DFT results

Compound & Symmetry & Case & Theory & Theoretical band gap [eV] & experiment \\
\hline
V₂C & I4/mcm & at the lattice parameters of V₂B & LAK & 0.0 & unstrained VC0.5 (alloy, orthorhombic, Pbcn): band gap 0 eV (a metal, no gap) \\
InGa₆As₇ & R3m & - & r²SCAN & 0.5 & - \\
TaIr₂ & Cmcm & - & r²SCAN & 0.0 & - \\
Rb₂AgYF₆ & Fm3̄m & - & DD-r²SCANH & 7.7 & - \\
rhombohedral KNbO₃ & R3m & (101̄0) in-plane biaxial strain of -1% & B3PW91 & 3.4 & - \\
alpha-Mg₂V₂O₇ & - & -3% strain along [010], no Poisson relaxation & r²SCAN+D3(BJ)-ATM & 3.6 & - \\
C₄H₉P₇ & P2₁/m & - & HSE06+D3(BJ) & 2.1 & - \\
Sn₂Te₃ & R3̄m & - & GGA-PBEsol & 0.0 & - \\